First-principles data

[DFT (PBEsol)] Fe14CoPt in Pm-3m: density of states within about 0.4 eV of the Fermi energy = 0.842 states/eV per atom, spin polarization near the Fermi level = 11.42 %, maximum spin magnetic moment on a single atom = 2.535 Bohr magnetons
[r2SCAN meta-GGA] Ca5Au4Ge in P4/mmm, (110) surface, 5.0 Å film: work function = 2.6 eV